When gaseous SeH(NCO)⁺ (doublet, cation of: hydrido(isocyanato)selenium) is calculated with ωB97X-D3(BJ), the zero-point energy correction is 0.585 eV, the lowest harmonic wavenumber ν̃_min is 153 1/cm and the highest harmonic vibrational frequency is 2432 1/cm.
When gaseous SnMe3F (name: fluorotrimethyltin) is calculated with ωB97X-D3(BJ), the zero-point energy correction is 3.005 eV.
We ran ωB97X-D3(BJ) on gaseous GaCl(OEt) (name: chloro(ethoxo)gallium) and found that its zero-point energy correction is 1.944 eV.
When gaseous MnCl(CO)2⁺ (sextet, cation of: dicarbonylchloromanganese) is calculated with ωB97X-D3(BJ), the zero-point energy correction is 0.416 eV, the lowest harmonic wavenumber ν̃_min is 30 1/cm and the highest harmonic vibrational frequency is 2355 1/cm.
When gaseous SnCl4 (name: tin tetrachloride) is calculated with ωB97X-D3(BJ), the zero-point energy correction is 0.138 eV, the lowest harmonic wavenumber ν̃_min is 97 1/cm and the highest harmonic vibrational frequency is 423 1/cm.
We ran ωB97X-D3(BJ) on gaseous SnH2Et⁺ (singlet, cation of: ethyldihydridotin) and found that its zero-point energy correction is 2.131 eV.
We ran ωB97X-D3(BJ) on gaseous InMe2I⁺ (doublet, cation of: iododimethylindium) and found that its zero-point energy correction is 1.980 eV.
We ran ωB97X-D3(BJ) on gaseous Ni(CO)3(PH3)⁺ (doublet, cation of: tricarbonyl(phosphine)nickel) and found that its zero-point energy correction is 1.365 eV.
We ran ωB97X-D3(BJ) on gaseous MoO2Cl(OMe) (name: chloro(methoxo)dioxomolybdenum) and found that its zero-point energy correction is 1.372 eV.
We ran ωB97X-D3(BJ) on gaseous InO2⁻ (singlet, anion of: indium dioxide) and found that its zero-point energy correction is 0.117 eV.
We ran ωB97X-D3(BJ) on gaseous CH2I (name: iodomethyl radical) and found that its zero-point energy correction is 0.601 eV.
We ran ωB97X-D3(BJ) on gaseous SnH2(OMe)2⁻ (doublet, anion of: dihydridodimethoxotin) and found that its zero-point energy correction is 2.546 eV.
We ran ωB97X-D3(BJ) on gaseous LuO⁻ (singlet, anion of: lutetium monoxide) and found that its zero-point energy correction is 0.049 eV and its harmonic frequency is 795 1/cm.
When gaseous InH2(NEt2)⁻ (doublet, anion of: (diethylamido)dihydridoindium) is calculated with ωB97X-D3(BJ), the zero-point energy correction is 4.034 eV.
We ran ωB97X-D3(BJ) on gaseous PdF2⁺ (quartet, cation of: palladium difluoride) (remark: a ground state's spin is unsure) and found that its zero-point energy correction is 0.104 eV.
We ran ωB97X-D3(BJ) on gaseous TiF3(NMe2) (name: (dimethylamido)trifluorotitanium) and found that its zero-point energy correction is 2.438 eV.
When gaseous ReOF3 (name: trifluorooxorhenium) is calculated with ωB97X-D3(BJ), the zero-point energy correction is 0.262 eV, the lowest harmonic wavenumber ν̃_min is 118 1/cm and the highest harmonic vibrational frequency is 1107 1/cm.
We ran ωB97X-D3(BJ) on gaseous Pt(MeCp)⁺ (singlet, cation of: (methylcyclopentadienyl)platinum) and found that its zero-point energy correction is 3.043 eV.
We ran ωB97X-D3(BJ) on gaseous SiMeEt⁺ (doublet, cation of: ethyl(methyl)silicon) and found that its zero-point energy correction is 2.751 eV.
We ran ωB97X-D3(BJ) on gaseous S(OH)⁻ (singlet, anion of: hydroxosulfur) and found that its zero-point energy correction is 0.351 eV.
When gaseous PdCpF (name: (cyclopentadienyl)fluoropalladium) is calculated with ωB97X-D3(BJ) (remark: a ground state's spin is unsure), the zero-point energy correction is 2.321 eV.
We ran ωB97X-D3(BJ) on gaseous Si(NMe2)(OMe)3 (name: (dimethylamino)trimethoxysilane) and found that its zero-point energy correction is 5.799 eV.
We ran ωB97X-D3(BJ) on gaseous Ru(iPrCp)⁻ (triplet, anion of: (isopropylcyclopentadienyl)ruthenium) (remark: a ground state's spin is unsure) and found that its zero-point energy correction is 4.535 eV.
When gaseous SiHEt2⁻ (singlet, anion of: diethylhydridosilicon) is calculated with ωB97X-D3(BJ), the zero-point energy correction is 3.739 eV.
We ran ωB97X-D3(BJ) on gaseous C2H5I⁺ (doublet, cation of: iodoethane) and found that its zero-point energy correction is 1.756 eV, its lowest harmonic wavenumber ν̃_min is 227 1/cm and its highest harmonic vibrational frequency is 3182 1/cm.
We ran ωB97X-D3(BJ) on gaseous Ta(NtBu)(NMe2)3⁺ (doublet, cation of: (tert-butylimido)tris(dimethylamido)tantalum) and found that its zero-point energy correction is 10.183 eV.
When gaseous GeMe3Et⁺ (doublet, cation of: ethyltrimethylgermane) is calculated with ωB97X-D3(BJ), the zero-point energy correction is 4.721 eV.
When gaseous Au(PH3)⁻ (singlet, anion of: (phosphine)gold) is calculated with ωB97X-D3(BJ), the zero-point energy correction is 0.685 eV, the lowest harmonic wavenumber ν̃_min is 63 1/cm and the highest harmonic vibrational frequency is 2491 1/cm.
When gaseous HfF⁺ (singlet, cation of: hafnium monofluoride) is calculated with ωB97X-D3(BJ), the zero-point energy correction is 0.048 eV and the harmonic frequency is 766 1/cm.
When gaseous SeH(SMe) (name: hydrido(methanethiolato)selenium) is calculated with ωB97X-D3(BJ), the zero-point energy correction is 1.290 eV, the lowest harmonic wavenumber ν̃_min is 171 1/cm and the highest harmonic vibrational frequency is 3176 1/cm.
We ran ωB97X-D3(BJ) on gaseous Ti(OEt)4⁻ (doublet, anion of: tetraethoxotitanium) and found that its zero-point energy correction is 7.601 eV.
When gaseous Bi(SiH3)3⁺ (doublet, cation of: tris(silyl)bismuth) is calculated with ωB97X-D3(BJ), the zero-point energy correction is 2.053 eV.